hybrid DFT (HSE06) predicts that Ga$_2$Al$_8$P$_4$SbAs$_5$ [C2] has a cell volume per atom of 22.3 A^3/atom.

hybrid DFT (HSE06) predicts that the (100) Ta2NbWRu2 surface [Cmmm] (film thickness 6.7 Å) has an electron work function of 4.71 eV.

WC predicts that a neutral missing Sc atom (site 4 of 4) in Sc$_4$InAl$_2$N$_7$ [Cm] (42-atom supercell, referenced to the pure elements) (remark: doubtful: it includes the strain energy of another functional's geometry) has a formation enthalpy of 9.10 eV.

OFR2 predicts that a Ga-for-Al substitution in NbCo$_3$Al$_2$ [P4/mmm] (1 in every 8 substituted) has a density of states N(E) averaged over approximately E$_F$ ± 0.4 eV of 0.582 states/eV per atom.

DFT (PBEsol) predicts that a (110)-oriented film of W$_3$GeSi$_5$ (~9 Å thick, outermost Ge replaced by Pt) has a density of states N(E) averaged over approximately E$_F$ ± 0.2 eV of 0.482 states/eV per atom.

DFT (r2SCAN) predicts that Ni$_8$SnAs$_2$(100) [P$\bar{1}$] (8.2 Å thin film) has an average distance from each atom to its closest neighbor of 2.335 Å, an extent of the slab's atomic coordinates along the surface normal of 7.360 Å and a minimum nearest-neighbour distance of 2.249 Å.

DFT (PBEsol) predicts that a Zn-for-Ga substitution in Cr$_6$GaGe [Pm$\bar{3}$] (1 in every 4 substituted) has a density of states N(E) averaged over approximately E$_F$ ± 0.4 eV of 0.702 states/eV per atom.

r2SCAN+D3(BJ) predicts that a two-dimensional structure of ScSbSe$_3$ [P2$_1$/m] (thickness of 2 layers) has a cleavage energy of 0.31 J/m².